Calculated properties

Crystal  Space group  System  Method  Result
hexagonal GaN  P6$_3$mc  Ga PKA, wz structure, 4 N nearest neighbours, 192 atoms at 0 K, kick direction [-0.7 1 -0.3 0.12], angular offset 50° from a neighbour bond, impact parameter 0.8 Å relative to the Ga atom 3.1 Å along the path, one simulation with 35.7 eV kinetic energy given to the PKA  r²SCAN molecular dynamics  PKA kinetic energy at t = 57.61 fs 1.30 eV; PKA kinetic energy at t = 87.96 fs 0.13 eV; PKA kinetic energy at t = 129.76 fs 0.16 eV; PKA kinetic energy at t = 194.95 fs 0.12 eV; PKA kinetic energy at t = 290.02 fs 0.24 eV; PKA kinetic energy at t = 436.63 fs 0.01 eV
cubic BN  F-43m  N PKA, primary knock-on atom with 4 bonds to B, given 35.7 eV of kinetic energy along [-0.2 -1 -0.57], 29° from head-on with a bonded neighbor, aimed 0.8 Å wide of the B atom 1.4 Å ahead, one 184-atom simulation at 0 K  r²SCAN molecular dynamics  PKA kinetic energy at t = 2.54 fs 28.40 eV; PKA kinetic energy at t = 3.58 fs 21.65 eV; PKA kinetic energy at t = 5.3 fs 14.47 eV; PKA kinetic energy at t = 8.21 fs 10.64 eV; PKA kinetic energy at t = 11.71 fs 7.24 eV; PKA kinetic energy at t = 17.1 fs 2.02 eV